compound, symmetry, method, remark, result
Cs3RbSe2, P-4m2, r2SCAN+D3(BJ), -, lowest optical phonon frequency at Γ (imaginary shown as negative) 40.77 cm-1; ⟨ε∞⟩ 3.287; static refractive index n(0) averaged over directions 1.813; optical anisotropy Δn (ne − no) 0.001
monoclinic LaGaSeS, "Pm, #6", DFT (r2SCAN), -, calculated Eg^dir 1.588 eV
trigonal B4P3Sb, "P3m1, #156", GFN1-xTB (tight binding), without LO-TO splitting, top zone-centre optical mode 782 cm-1
ScAuCu, Cmcm, BLYP, -, mean density of states in a window of roughly ±0.2 eV centred on EF 0.540 states/eV per atom